{"compound": "cervantite (SbO2)", "experimental value": "density 6.641 g/cm³ (cervantite, calculated from X-ray cell); SbO2 (phase not stated): cohesive energy 4.1853 eV per atom (0 K)", "method": "r2SCAN meta-GGA", "density [g/cm³]": 6.53, "energy above competing phases [meV/atom]": -83, "cohesive energy [eV/atom]": 4.24}
{"compound": "monoclinic RhYB2O6", "space_group": "C2/c, no. 15", "method": "r²SCAN, Reuss's bound at 300 K", "Reuss bulk modulus at 300 K by r2SCAN [GPa]": 208.9}
{"compound": "tetragonal HgMg2Te3", "space_group": "I-4m2, no. 119", "method": "r²SCAN+rVV10", "volume [Å³ per atom]": 34}
{"compound": "orthorhombic TaTi2Sb", "space_group": "Ama2, no. 40", "method": "r²SCAN+rVV10", "calculated band gap [eV]": 0.0}